Calculated properties

ScNbO4 (P-4m2), on the lattice of YNbO4 by r²SCAN (remark: doubtful) => average electron effective mass 0.69 m_0
Ge1 Si1 (R-3m, rhombohedral), biaxial ε_∥ = +1.5%, (0001) plane by GGA-PBEsol => strain component in the direction normal to (0001) -0.612 %